PBEsol run on CsRbBi2H2 (P1) finished: formation energy referenced to the C2/m phases of CsBiH and RbBiH = 3.173 meV atom⁻¹